First-principles data

According to HSE06@PBE, trigonal Cd2MgS3 (space group P3m1, No. 156) (+3.6% biaxial strain parallel to (0001), zero out-of-plane strain) has a calculated band-gap energy of 2.35 eV. At the DFT (PBEsol) level, Fe4CoPd (space group Pm) (on the lattice of Fe4CoNi) shows a calculated band-gap energy of 0.00 eV. According to HSE06 hybrid DFT, trigonal ZnSiN2 (zinc silicon nitride) (space group P3m1, No. 156) has a calculated band-gap energy of 1.84 eV. According to HSE06@PBE, monoclinic ordered In0.375Ga0.625Te0.125Se0.875 (space group Cm, No. 8) has a calculated band-gap energy of 1.10 eV.